hydroxylated monoclinic HfO₂(1̄11) slab carrying 2.3 terminal OH groups, 2.3 bridging OH groups and 2.3 H₂O molecules per square nanometer of surface, C atom (in C9H21O3Ti; bonded to H, O and 2 C; one of 3 alike) of the adsorbed product of the step O-H* + Ti(OiPr)4 → O-Ti(OiPr)3* + iPrOH, θ = 0.76 nm⁻² by PBEsol ΔSCF on r²SCAN+rVV10 geometries (remark: not checked against measurements; the product may have lower forms) → core-level C 1s binding-energy shift (relative to C bonded to H, O and 2 C in gaseous Ti(OiPr)4) -0.73 eV
amorphous SiO₂ with 4.1 Si-CH₃ groups/nm², C atom (in a molecule with no bond to the surface; bonded to O and 2 C; one of 2 alike) of intact adsorbed hexafluoroacetylacetone (enol), θ = 0.69 nm⁻² by r²SCAN ΔSCF on r²SCAN+rVV10 geometries (remark: not checked against measurements; one small patch, and a learned potential made the glass; at best metastable, as a reacted form is lower) → core-level C 1s binding-energy shift (relative to C bonded to O and 2 C in gaseous Hhfac, a mean over 2 such atoms) -1.31 eV, initial-state part of the C 1s shift (relative to C bonded to O and 2 C in gaseous Hhfac, a mean over 2 such atoms) -0.48 eV, final-state (screening) part of the C 1s shift (relative to C bonded to O and 2 C in gaseous Hhfac, a mean over 2 such atoms) -0.83 eV